| crystal | system | method | mean length of the S atom's bonds to the host (in the eighth atomic layer) [Å] | mean sulfur–host bond length in the top atomic layer without the H on that site [Å] |
|---|---|---|---|---|
| H-passivated Ge(111) | neutral S atom on Ge's site, surface supercell of 1.25 nm² | r2SCAN+rVV10 | 2.38 | 2.41 |